{"compound": "Cu2Nb3Se6", "space_group": "Cmc21", "method": "DFT-r2SCAN", "average Bader volume per Cu atom [Å³]": 14.4, "average Bader volume per Nb atom [Å³]": 14.6, "average Bader volume per Se atom [Å³]": 24.5}
{"compound": "Gd1 In1 Pd1 Pt1", "space_group": "P6₃mc", "method": "DFT-r2SCAN", "average Bader volume per Gd atom [Å³]": 17.1, "average Bader volume per Pd atom [Å³]": 20.9, "average Bader volume per Pt atom [Å³]": 24.7, "average Bader volume per In atom [Å³]": 19.3}
{"compound": "O15 Sr5 Ta4", "space_group": "P3̄c1", "method": "DFT-r2SCAN", "average Bader volume per Sr atom [Å³]": 16.0, "average Bader volume per Ta atom [Å³]": 9.2, "average Bader volume per O atom [Å³]": 13.6}
{"compound": "Ca2 In3 Sn1", "space_group": "Pmm2", "method": "DFT-r2SCAN", "average Bader volume per Ca atom [Å³]": 15.6, "average Bader volume per In atom [Å³]": 31.8, "average Bader volume per Sn atom [Å³]": 34.7}
{"compound": "Tl3Cu2Br2Cl5", "space_group": "I4/mmm", "method": "r2SCAN+U+rVV10", "average Bader volume per Tl atom [Å³]": 29.0, "average Bader volume per Cu atom [Å³]": 10.5, "average Bader volume per Br atom [Å³]": 35.5, "average Bader volume per Cl atom [Å³]": 23.8}
{"compound": "Al2 B24 C1", "space_group": "Pnn2", "method": "DFT-r2SCAN", "average Bader volume per Al atom [Å³]": 4.4, "average Bader volume per B atom [Å³]": 7.5, "average Bader volume per C atom [Å³]": 13.4}
{"compound": "Ag3 Ga4 Mg1 Sr2", "space_group": "P4̄m2", "method": "DFT-r2SCAN", "average Bader volume per Sr atom [Å³]": 19.9, "average Bader volume per Mg atom [Å³]": 7.9, "average Bader volume per Ag atom [Å³]": 25.9, "average Bader volume per Ga atom [Å³]": 24.3}
{"compound": "In6 Rh1 Sb2", "space_group": "P6̄2m", "method": "r2SCAN+rVV10", "average Bader volume per Rh atom [Å³]": 21.3, "average Bader volume per In atom [Å³]": 22.6, "average Bader volume per Sb atom [Å³]": 31.2}
{"compound": "Al2 Pt1 Ru1", "space_group": "Fm3̄m", "method": "DFT-r2SCAN", "average Bader volume per Ru atom [Å³]": 20.7, "average Bader volume per Pt atom [Å³]": 24.3, "average Bader volume per Al atom [Å³]": 4.6}
{"compound": "Ca1 Ga10 Mg2", "space_group": "Fmmm", "method": "DFT-r2SCAN", "average Bader volume per Ca atom [Å³]": 15.6, "average Bader volume per Mg atom [Å³]": 6.6, "average Bader volume per Ga atom [Å³]": 22.3}
{"compound": "ScNiAl5", "space_group": "P4/mmm", "method": "DFT-r2SCAN", "average Bader volume per Sc atom [Å³]": 11.3, "average Bader volume per Ni atom [Å³]": 28.9, "average Bader volume per Al atom [Å³]": 14.4}
{"compound": "F11 Rb1 Tc2", "space_group": "Ibam", "method": "DFT-r2SCAN", "average Bader volume per Rb atom [Å³]": 27.3, "average Bader volume per Tc atom [Å³]": 9.3, "average Bader volume per F atom [Å³]": 15.7}
{"compound": "RbTl2Sn2Cl7", "space_group": "Imm2", "method": "r2SCAN+rVV10", "average Bader volume per Rb atom [Å³]": 30.9, "average Bader volume per Tl atom [Å³]": 32.6, "average Bader volume per Sn atom [Å³]": 22.8, "average Bader volume per Cl atom [Å³]": 34.2}
{"compound": "Fe8 Mn1 Sc3", "space_group": "R3m", "method": "DFT-r2SCAN", "average Bader volume per Sc atom [Å³]": 10.9, "average Bader volume per Mn atom [Å³]": 14.6, "average Bader volume per Fe atom [Å³]": 15.5}
{"compound": "Ca1 Eu1 O7 P2", "space_group": "P1̄", "method": "DFT-r2SCAN", "average Bader volume per Ca atom [Å³]": 12.1, "average Bader volume per Eu atom [Å³]": 18.6, "average Bader volume per P atom [Å³]": 2.8, "average Bader volume per O atom [Å³]": 15.5}
{"compound": "Hf1 Pd3 Sc2", "space_group": "Cmmm", "method": "DFT-r2SCAN", "average Bader volume per Sc atom [Å³]": 11.2, "average Bader volume per Hf atom [Å³]": 13.7, "average Bader volume per Pd atom [Å³]": 24.3}